Simulation summary

formula; functional; remark; migration barrier of the pair of substitutional In and a vacancy on Cu sites (along [1-10]) [eV]; migration barrier of the pair of substitutional In and a vacancy on Cu sites (along [33-2]) [eV]
In diffusing along the Σ11 (113)[1-10] STGB of fcc Cu; PBEsol; the same calculation in r2SCAN missed its lab check; 0.89; 1.26